DFT results

wurtzite gallium antimonide (#186), (10-10) surface, 7.6 Å film by PBE -> EA 4.03 eV; vs measured: GaSb (zincblende, F-43m): electron affinity = 4.03 eV (298 K)
CdZn<sub>2</sub>O<sub>3</sub> (#5), (100) surface, 5.1 Å film by PBE -> EA 4.39 eV
In<sub>4</sub>Ga<sub>2</sub>TeSe<sub>5</sub>, free-standing 2D crystal by r2SCAN -> EA 4.13 eV
MgTiN2 (Pnma), (001) surface, 7.1 Å film by PBE -> EA 2.77 eV
CdI2-type platinum diselenide, free-standing 2D crystal, 2 layers by vdW-DF-C09 -> EA 4.79 eV
GeSi<sub>2</sub>N<sub>4</sub> (#11), (010) surface, 5.9 Å film by PBE+D3(BJ) -> EA 4.68 eV
In2TeS, sheet by r2SCAN+D3(BJ) -> EA 4.26 eV
AgBiSCl<sub>2</sub> (#63), (100) surface, 6.0 Å film by PBEsol -> EA 4.32 eV
SnGeSb<sub>2</sub>Te<sub>5</sub> (#8), (010) surface, 6.1 Å film by PBEsol -> EA 3.77 eV
BeMgO<sub>2</sub> (#156), (11-20) surface, 6.1 Å film by PBE -> EA 2.11 eV
BiSbS<sub>3</sub>, free-standing 2D crystal by LAK (remark: doubtful) -> EA 4.91 eV
CdZnTe2 (I-42d), (110) surface, 6.7 Å film by PW91 -> EA 3.63 eV